- YScCuGa in F-43m, No. 216: DFT (r2SCAN) (remark: metallic, and in good metals electrons carry most of the heat) bulk over shear modulus 2.03, longitudinal sound speed 4.93 km/s, transverse sound speed 2.69 km/s, mean sound speed 3.00 km/s, Debye temperature 329 K, minimum lattice thermal conductivity 0.78 W/(m K)
- Pd8Sn in I4/mmm: DFT (r2SCAN) mean Bader charge (Pd) -0.12 e, mean Bader charge (Sn) 0.95 e
- Ba7Ca2 in P-31m, No. 162: DFT (r2SCAN) hydrostatic bulk modulus 9.3 GPa
- Ca3InSn3 in C2/m, No. 12: DFT (r2SCAN) mean Bader basin volume (Ca) 16.2 Å³, mean Bader basin volume (In) 30.9 Å³, mean Bader basin volume (Sn) 42.0 Å³
- Hf7Ni3 in P6_3mc, No. 186: DFT (r2SCAN) resistivity times mean free path along worst axis 27.8 ×10⁻¹⁶ Ω m²
- MgZn4Al in F-43m, No. 216: DFT (r2SCAN) reflectance (450 nm) 85 %, reflectance (550 nm) 88 %, reflectance (633 nm) 88 %, reflectance (650 nm) 88 %
- Rb3LiTc2O8 in P-3m1, No. 164: DFT (r2SCAN) distance to the next valence band of its spin 0.06 eV
- Lu3RuO7 in Amm2: DFT (r2SCAN) shear modulus 85.7 GPa, Young's modulus 216 GPa, Poisson ratio 0.26, density 9.10 g/cm³, hydrostatic bulk modulus 141 GPa, universal anisotropy index 0.44
- VFe3Pt4 in Pmma, No. 51: DFT (r2SCAN) mean Bader basin volume (V) 9.4 Å³, mean Bader basin volume (Fe) 10.2 Å³, mean Bader basin volume (Pt) 18.0 Å³
- RaAm(CO3)2F in R-3m: hybrid DFT (HSE06) calculated least direct gap 3.39 eV
- Ba8H2As4O in I4/mmm, No. 139: r2SCAN+rVV10 electron mass (in the ab plane) 0.23 m_e, electron mass (along c) 1.7 m_e
- Cd3In2Se6 in R3, No. 146: r2SCAN+rVV10 nearest neighbours (Cd–Se) 2.56 Å, nearest neighbours (In–Se) 2.61 Å